Computed values

PBE0 predicts that Cs<sub>2</sub>MgHfO<sub>4</sub> (cesium magnesium hafnium oxide) (I-4) has a static dielectric constant of 11.8.